Simulation summary

Cd3 Hg1 Se4 (Pm3̄m, No. 221) / vdW-DF-cx / cell volume per atom: 23 Å³ per atom